Simulation summary

Task: estimate the RPBE ΔSCF on r²SCAN+rVV10 geometries result for a surface Ti atom (bonded to 5 N, and to N of the adsorbate; level with the adsorbate-free surface's top heavy atom; one of 3 alike) beside adsorbed atomic N on clean TiN(100) (coverage 0.86 per nm²) (remark: its lab check passed, but had no case like this; its calibration, in a metal, may not carry over; a bond of the surface opens).
Answer: EB(Ti 2p3/2) (EF = 0, calibrated to one experimental line) 454.89 eV

Task: estimate the rev-vdW-DF2 result for an adlayer of CH3C on Si-terminated Mo3Si(110) (1.35 nm² cell).
Answer: work function at a coverage of 5.9 per nm² 4.00 eV, average Bader charge per adsorbate at a coverage of 5.9 nm⁻² -1.24 e, work function at a coverage of 7.4 per nm² 3.86 eV, average Bader charge per adsorbate at a coverage of 7.4 nm⁻² -1.24 e, work function at a coverage of 8.9 per nm² 3.76 eV and average Bader charge per adsorbate at a coverage of 8.9 nm⁻² -1.21 e

Task: estimate the r2SCAN result for polar orthorhombic (Pca21) Hf0.5Zr0.5O2 with Lu on 6.25% of the cation sites and compensating vacancies on 1.56% of the O sites ((001) film at -2% biaxial strain, one quasi-random Hf15Zr15Lu2O63 cell) (remark: not checked against measurements).
Answer: ⟨ε^S⟩, static relative permittivity 21.7, out-of-plane static dielectric constant at fixed strain 24.0, average high-frequency dielectric constant ε∞ 4.82, clamped static relative permittivity along a (long axis) 18.9, b-axis static k value at fixed strain 22.3 and static dielectric constant along the polar c axis at fixed strain 24.0

Q: What does r2SCAN give for Ag segregant at the Σ11 (113)[1-10] STGB in fcc Cu (substituting for Cu 1.2 Å from the boundary plane, one solute atom per 0.85 nm²) (remark: this method missed its lab check)?
A: The E_seg relative to a substitutional site in bulk Cu (negative if bound) is -0.13 eV.